{"formula": "CdAs", "sg": "Pbca", "case": "(001) surface, 12.3 Å film", "xc": "DFT-PBE", "ionization energy [eV]": 4.48}
{"formula": "2H-ZnSe(10-10) slab", "case": "14.0 Å thin film", "xc": "DFT (r2SCAN)", "ionization energy [eV]": 5.94, "lab value": "ZnSe (F-43m): ionisation energy = 6.76 eV"}
{"formula": "Cd2Hg3Se2Te3(010) slab", "sg": "Cm, no. 8", "case": "9.2 Å thin film", "xc": "DFT-PBE", "ionization energy [eV]": 5.24}
{"formula": "BaAgAs(11-20) slab", "sg": "P6_3/mmc, no. 194", "case": "6.8 Å thin film", "xc": "hybrid DFT (HSE06)", "ionization energy [eV]": 3.91}
{"formula": "MnNiCl4", "case": "In substituting for Mn in a sheet, 25% In-doped", "xc": "hybrid DFT (HSE06)", "ionization energy [eV]": 4.52}
{"formula": "CsRbH2", "sg": "R-3m", "case": "(11-20) surface, 11.0 Å film", "xc": "PBE+D3(BJ)", "ionization energy [eV]": 2.68}
{"formula": "CdGeAs2", "case": "slab cut parallel to the (110) plane, ≈8-Å-thick layer with the outermost As substituted by Bi, indices in the ordered crystal's lattice basis", "xc": "DFT-PBEsol", "ionization energy [eV]": 4.42}
{"formula": "Cd3SSe2(001) slab", "sg": "Immm, no. 71", "case": "17.7 Å thin film", "xc": "hybrid DFT (HSE06)", "ionization energy [eV]": 5.39}
{"formula": "BiSbTe3", "sg": "P2/m, no. 10", "case": "freestanding sheet, 1L nanosheet", "xc": "DFT (LDA)", "ionization energy [eV]": 5.33}
{"formula": "NiTiCl6", "sg": "R3", "case": "sheet, 2 layers", "xc": "PBE+D3(BJ)", "ionization energy [eV]": 6.94}
{"formula": "Si3GeSn2(100) slab", "sg": "Imm2, no. 44", "case": "H-capped slab of thickness 6.2 Å", "xc": "RPBE", "ionization energy [eV]": 4.54}
{"formula": "BiSb3Se3Te3", "sg": "Cm, no. 8", "case": "freestanding sheet, 2 layers thick", "xc": "SCAN", "ionization energy [eV]": 5.16}
{"formula": "Bi3SbTe6", "sg": "Pm, no. 6", "case": "freestanding sheet, 1L nanosheet", "xc": "DFT (LDA)", "ionization energy [eV]": 5.43}
{"formula": "HfZrP2I2", "case": "freestanding sheet", "xc": "HSE06@PBE", "remark": "doubtful: the step to a band edge, which was taken from another method's bands, may not hold here", "ionization energy [eV]": 5.88}
{"formula": "zinc-blende SiGe", "sg": "F-43m", "case": "(110) surface, 9.9 Å film, hydrogen-capped", "xc": "DFT-PBE", "ionization energy [eV]": 4.55}
{"formula": "HfO2(100) slab", "sg": "P4_2/nmc, no. 137", "case": "5.4 Å thin film", "xc": "DFT-PBEsol", "ionization energy [eV]": 4.85}
{"formula": "ordered Zr0.5Ti0.5O2(100) slab", "sg": "Pmn2_1, no. 31", "case": "3.9 Å thin film", "xc": "vdW-DF-C09", "ionization energy [eV]": 7.39}
{"formula": "BiSbSe2Te", "sg": "C2/m, no. 12", "case": "freestanding sheet, 1L nanosheet", "xc": "PBE+D3(BJ)", "ionization energy [eV]": 5.59}
{"formula": "WZ AlAs(10-10) slab", "case": "13.9 Å thin film", "xc": "DFT-PBE", "ionization energy [eV]": 5.21, "lab value": "AlAs (F-43m): ionisation energy = 6 eV"}
{"formula": "ordered HgS0.5Se0.5(11-20) slab", "sg": "P3m1, no. 156", "case": "4.3 Å thin film", "xc": "DFT (LDA)", "ionization energy [eV]": 5.72}
{"formula": "SnGePI", "case": "freestanding sheet", "xc": "DFT-PBEsol", "ionization energy [eV]": 5.14}
{"formula": "MgSnAs2(11-20) slab", "sg": "R3m, no. 160", "case": "4.3 Å thin film", "xc": "DFT-PBE", "ionization energy [eV]": 5.39}
{"formula": "rock-salt NaF", "sg": "Fm-3m", "case": "(001) surface, 6.9 Å film", "xc": "SCAN", "ionization energy [eV]": 7.21}
{"formula": "CdSn2Te3(10-10) slab", "sg": "P-3m1, no. 164", "case": "11.6 Å thin film", "xc": "WC", "ionization energy [eV]": 4.64}
{"formula": "LiGaAsI(11-20) slab", "sg": "R3m, no. 160", "case": "10.4 Å thin film", "xc": "DFT (r2SCAN)", "ionization energy [eV]": 5.22}
{"formula": "Hg2SiO4", "sg": "Fddd", "case": "sheet, 1 layer", "xc": "HSE06@PBE", "ionization energy [eV]": 7.98}
{"formula": "diamond cubic Si", "sg": "Fd-3m", "case": "(001) surface, 9.5 Å film, hydrogen-capped", "xc": "DFT-PBE", "ionization energy [eV]": 5.03}
{"formula": "InSb", "case": "slab cut parallel to the (110) plane, film thickness ~9 Å", "xc": "DFT (r2SCAN)", "ionization energy [eV]": 4.74}
{"formula": "1T-HfSe2", "sg": "P-3m1, no. 164", "case": "freestanding sheet, 4 layers thick", "xc": "PBE+D3(BJ)", "ionization energy [eV]": 5.44}
{"formula": "Ge3N4", "case": "(0001) film, about 8 Å thick", "xc": "DFT (r2SCAN)", "ionization energy [eV]": 6.18}
{"formula": "ordered In0.5Ga0.5Se", "sg": "R3m, no. 160", "case": "freestanding sheet, 3 layers thick", "xc": "DFT (LDA)", "remark": "doubtful", "ionization energy [eV]": 5.77}
{"formula": "monoclinic Ga2O3(100) slab", "case": "18.2 Å thin film", "xc": "SCAN", "ionization energy [eV]": 7.44}